HSE06 with spin–orbit coupling run on Tl3BSe3 [P21/m, no. 11] finished: Seebeck coefficient S of the undoped material at 600 K = -127 μV K⁻¹, Seebeck coefficient S of the undoped material at 900 K = -95 μV K⁻¹